Simulation summary

TiMo5Sb2 (P-4m2) by GGA-PBEsol -> cell volume per atom 16.2 Å^3/atom
MoTe3S8 (R-3m) by rVV10 -> formation energy per atom -0.17 eV per atom
HfZr5C (Cm) by AM05 (remark: doubtful: it includes the strain energy of another functional's geometry) -> mixing enthalpy with respect to P-31m Hf6C and P-31m Zr6C 0.620 meV per atom
Ta2Ru3Al (P4/mmm) by SevenNet-l3i5 (machine-learned potential) -> formation energy per atom -0.55 eV per atom
K2Na2HfTe4 (C222) by GW (G₀W₀@r2SCAN) -> calculated band gap 3.61 eV
SnCdS2 (P-3m1) by AFQMC -> atomization energy per atom 3.194 eV per atom
Mg2CdZnTe4 (Pmm2) by GGA-PBEsol -> electron effective mass m* 0.12 m₀
Y2Ge2O7 (C2/m), +2% biaxial strain in the (001) plane by HSE06 hybrid DFT -> calculated direct band gap 5.779 eV, strain energy E_s 6.356 meV per atom, mean in-plane stress (negative in compression) 3.575 GPa
B2NP (I-42d) by r2SCAN meta-GGA (remark: doubtful) -> electron effective mass m* 0.35 m₀
La2NCl (R-3m), same cell size and shape as La2CCl by LAK -> mean density of states in a window of roughly ±0.2 eV centred on E_F 0.279 states/eV per atom, Fermi velocity averaged over the Fermi surface 3.502 10⁵ m/s
Te2P2S (R-3m) by BEEF-vdW -> harmonic mean of the directional hole effective masses 0.317 m₀, modulus of rigidity (Hill average) 20.03 GPa, VRH-averaged elastic modulus E 49.06 GPa, elastic stiffness coefficient c11 107.7 GPa, elastic stiffness coefficient c12 20.33 GPa
TiSi2-type TiGe2, (001)-plane biaxial strain: -1% by r2SCAN meta-GGA (remark: without LO-TO splitting) -> ω_max(Γ) 313 cm⁻¹
Fe2Si (P-3m1), +1% biaxial (0001) strain at constant perpendicular cell length by WC -> magnetization M 0.67 μB per atom
SrO2 (Cmcm) by RPA@r2SCAN (remark: doubtful: it includes the strain energy of another functional's geometry) -> formation energy per atom -2.10 eV per atom; vs measured: SrO2 (I4/mmm): formation enthalpy = -633.4 kJ/mol, or -2.188 eV/atom (298 K)
MgLuYAl (F-43m) by PET-OMAD-S (machine-learned potential) (remark: without LO-TO splitting) -> ω_max(Γ) 239 cm⁻¹
ZrIrCuIn (F-43m) by PET-MAD-S 1.6 (machine-learned potential) -> cell volume per atom 16.9 Å^3/atom
KNaC2N2 (Pmc2_1) by GGA-PBEsol -> cell volume per atom 31.6 Å^3/atom
LaAg5 (P6/mmm) by HSE06 hybrid DFT (remark: without LO-TO splitting) -> ω_max(Γ) 192 cm⁻¹
Ba2IrZnN (P4/mmm) by MACE-MPA-0 (machine-learned potential) -> min. optical phonon freq. at Γ (imag. as negative) 18.89 cm⁻¹
Ga7NP3Sb3 (R3m) by PET-OMat-S (machine-learned potential) -> formation energy per atom -0.09 eV per atom
SrCdF4 (Cmc2_1) by r2SCAN meta-GGA -> cell volume per atom 15.8 Å^3/atom
YHfZr2N (P4/mmm) by r2SCAN meta-GGA -> mass per unit volume 7.770 g/cm^3, mean nearest-neighbour distance 2.482 Å, lattice constant a 4.721 Å, c lattice constant 4.449 Å, ⟨d⟩ from the Y site to its 12 NNs 3.275 Å
orthorhombic AgCNS (Pnnm), (001)-plane biaxial strain: -3% by r2SCAN meta-GGA (remark: doubtful: two programs disagree under PBEsol) -> (001) out-of-plane strain 5.120 %
Pt2P3N (P21), -4.5% uniaxial strain along [010] by r2SCAN meta-GGA -> cell volume per atom 13.8 Å^3/atom